First-principles data

an extra F atom in amorphous TiN, mean over cells, no tunneling / PBEsol + harmonic transition-state theory on rescaled r2SCAN geometries and vibrations (remark: not checked against measurements; the glass itself settled at a site, which makes this unsure; a most stable site has a host atom moved to another place, and a lower one may have been missed; a cell of the glass isn't fully settled; the settled glass's own saddles weren't calculated, which makes the barrier unsure; for H in metallic glasses such barriers are mostly above the measured ones; a learned potential made the glass; may be off by several orders of magnitude) / log10 of the diffusivity in m²/s (25 °C) -63.6 / log10 of the diffusivity in m²/s (100 °C) -52.2 / log10 of the diffusivity in m²/s (400 °C) -32.1
orthorhombic zirconium disilicide (space group Cmcm), Ar interstitial migration, Ar on the Si site with that Si atom displaced, slowest direction, along [010] / PBEsol + harmonic transition-state theory on rescaled r2SCAN geometries and vibrations (remark: not checked against measurements; the small cell strains the saddle, raising its energy; one saddle of the network is mostly a move of host atoms, with an assumed prefactor; most of the impurity would be trapped at vacancies, so a measured diffusivity would be lower; reaching this path from the most stable site may cost more) / log10 of the diffusivity in m²/s (100 °C) -57.1 / log10 of the diffusivity in m²/s (400 °C) -34.6 / log10 of the diffusivity in m²/s (800 °C) -24.2 / activation energy of diffusion (Arrhenius slope at 400 °C) 3.73 eV / log10 of the diffusion prefactor D0 in m²/s (400 °C) -6.6